Computed values

rhombohedral Zr2FeAl3 in R-3m, parallel spins by DFT-LDA → calculated electronic band gap 0.0 eV
orthorhombic MgCdHg2Te4 in Pmm2 by SCAN+rVV10 → formation energy from the elements -0.4 eV/atom